Calculated properties

- monoclinic (P21/c) ZrO2 with La on 6.25% and Ga on 6.25% of cation sites and compensating vacancies on 3.12% of O sites, unstressed, disorder represented by a single Zr28La2Ga2O62 quasirandom cell: r2SCAN (remark: not checked against measurements) mean optical permittivity 4.74
- Hf0.5Zr0.5O2 in the polar orthorhombic Pca2_1 structure with Al replacing 3.12% and Y replacing 3.12% of the cations, charge-balanced by vacancies on 1.56% of the O sites, unstressed, disorder represented by a single Hf15Zr15AlYO63 quasirandom cell: r²SCAN+rVV10 (remark: not checked against measurements) mean optical permittivity 4.78
- ZrO2 in the tetragonal P42/nmc structure with Yb replacing 6.25% of the cations, charge-balanced by vacancies on 1.56% of the O sites, unstressed, disorder represented by a single Zr30Yb2O63 quasirandom cell: LDA (remark: not checked against measurements) mean optical permittivity 5.52
- Y-Ta co-doped m-HfO2 (P21/c), 3.12 cat% Y and 3.12 cat% Ta, unstressed, disorder represented by a single Hf30YTaO64 quasirandom cell: LDA (remark: not checked against measurements) mean optical permittivity 5.00
- Ca-Ta co-doped m-ZrO2 (P21/c), 3.12 cat% Ca and 6.25 cat% Ta, unstressed, disorder represented by a single Zr29Ta2CaO64 quasirandom cell: r²SCAN+rVV10 (remark: not checked against measurements) mean optical permittivity 4.90
- ZrO2:Ge (12.5 cat%) in the monoclinic P21/c phase, unstressed, disorder represented by a single Zr28Ge4O64 quasirandom cell: r2SCAN (remark: not checked against measurements; the monoclinic phase is strongly distorted) mean optical permittivity 4.76
- monoclinic P21/c HfO2 with 9.38% cation-site Ca doping and 4.69% of O sites vacant for charge compensation, unstressed, disorder represented by a single Hf29Ca3O61 quasirandom cell: HSE06 (remark: not checked against measurements) mean optical permittivity 4.08
- Hf0.5Zr0.5O2 in the tetragonal P42/nmc phase with 6.25% titanium substitution on the cation sublattice, lattice-matched to the polar phase's (001) plane under 0% biaxial strain, own minimum-energy orientation, cation disorder from a single Hf15Zr15Ti2O64 SQS: r2SCAN (remark: not checked against measurements; the tetragonal cell is distorted, and is tetragonal only on average) mean optical permittivity 4.92
- HfO2 (polar orthorhombic Pca2₁) doped with Yb on 18.8% of the cation sublattice and charge-balanced by vacancies on 4.69% of O sites, unstressed, disorder represented by a single Hf26Yb6O61 quasirandom cell: r2SCAN (remark: not checked against measurements; the polar phase is strongly distorted; a more distorted form of the stress-free polar phase is lower) mean optical permittivity 4.51
- t-ZrO2 (space group P42/nmc) with 6.25% Ge on cation sites and 1.56% uncompensated V_O per O site, unstressed, disorder represented by a single Zr30Ge2O63 quasirandom cell: r2SCAN (remark: not checked against measurements) mean optical permittivity 5.08
- Ce-doped t-HfO2 (P42/nmc) at 6.25% of cation sites, with dopants filling successive neighbouring cation planes perpendicular to the polar-phase c axis, relaxed lattice, Hf30Ce2O64 simulation cell: r²SCAN+rVV10 (remark: not checked against measurements) mean optical permittivity 4.92
- t-ZrO2 (space group P42/nmc) co-doped with 6.25% Al and 6.25% Gd on cation sites plus 3.12% compensating V_O per O site, unstressed, disorder represented by a single Zr28Al2Gd2O62 quasirandom cell: r²SCAN+rVV10 (remark: not checked against measurements) mean optical permittivity 4.93
- Hf0.5Zr0.5O2 in the tetragonal P42/nmc phase with 6.25% cerium substitution on the cation sublattice, unstressed, disorder represented by a single Hf15Zr15Ce2O64 quasirandom cell: PBEsol (remark: not checked against measurements) mean optical permittivity 5.56
- Hf0.5Zr0.5O2 in the tetragonal P42/nmc structure with Y replacing 6.25% of the cations, charge-balanced by vacancies on 1.56% of the O sites, lattice-matched to the polar phase's (001) plane under -1% biaxial strain, own minimum-energy orientation, cation disorder from a single Hf15Zr15Y2O63 SQS: LDA (remark: not checked against measurements) mean optical permittivity 5.32
- ZrO2 (polar orthorhombic Pca2₁) doped with Lu on 6.25% of the cation sublattice and charge-balanced by vacancies on 1.56% of O sites, unstressed, disorder represented by a single Zr30Lu2O63 quasirandom cell: PBEsol (remark: not checked against measurements) mean optical permittivity 5.43
- monoclinic (P21/c) ZrO2 with Al on 3.12% and Y on 3.12% of cation sites and compensating vacancies on 1.56% of O sites, unstressed, disorder represented by a single Zr30AlYO63 quasirandom cell: r2SCAN (remark: not checked against measurements) mean optical permittivity 4.77